Simulation summary

- Al6As2PSb3 (P31m): DFT-PBEsol formation enthalpy -0.24 eV/atom
- orthorhombic PtSi (Pnma), (001) surface, 6.0 Å film: PET-OMAD-S (machine-learned potential) surface energy σ 1.62 J/m2
- fluorite-type CoSi2 (Fm-3m, cubic), (110) slab, 7.5 Å film: DFT-PBE density of states within about 0.2 eV of the Fermi energy 0.650 states/eV per atom
- Cs2AgGaF6 (Fm-3m): DFT-PBE atomic volume 18.1 Å^3/atom